Calculations on a Si atom (in C3H10NSi; bonded to N and 3 C) of reacted SiMe3(NHSiMe3) (split into C3H9Si (on Si) and C3H10NSi (on Si)) on bare Si(100), with buckled dimers (p(2×2)) (coverage 0.85 per nm²) with r2SCAN+rVV10 (remark: other products may be lower) yield a bond length Si-N of 1.75 Å, a bond length Si-C of 1.87 Å and a height above the adsorbate-free surface's top heavy atom of 2.6 Å.